Calculated properties

According to DFT-r2SCAN, Re on C's site in 4H-SiC (P63mc) (4H polytype, quasi-cubic (k) C site, charge +1, 2 unpaired electrons, Re relaxed off the site) has a Re self-force constant along the softest principal axis of 14.6 eV/Å², an on-site IFC of Re (intermediate axis) of 35.3 eV/Å² and a largest eigenvalue of the on-site force-constant matrix of Re of 35.5 eV/Å².